Simulation summary

## Zr6SiSb2 (space group P-62m), (10-10) surface, 6.5 Å film
DFT-r2SCAN results
work function Φ: 3.7 eV

## Sc4ZrCu5 (space group P4/mmm, tetragonal)
r²SCAN+rVV10 results
remark: doubtful: it includes the strain energy of another functional's geometry
ΔHf: -0.2 eV per atom